At the PET-OMat-S (machine-learned potential) level, PdPtGe (I$\bar{4}$m2, no. 119) shows a Hill shear modulus of 38.80 GPa, a Hill Young's modulus E$_{H}$ of 107.4 GPa, an elastic modulus C$_{11}$ of 194.8 GPa, an elastic modulus C$_{12}$ of 148.9 GPa, an elastic modulus C$_{13}$ of 136.4 GPa and an elastic modulus C$_{33}$ of 171.9 GPa.

According to PBEsol, AlBNAs (R3m, no. 160) has a Hill shear modulus of 103.2 GPa, a Hill Young's modulus E$_{H}$ of 252.7 GPa, an elastic modulus C$_{11}$ of 337.4 GPa, an elastic modulus C$_{12}$ of 72.80 GPa and an elastic modulus C$_{13}$ of 51.49 GPa.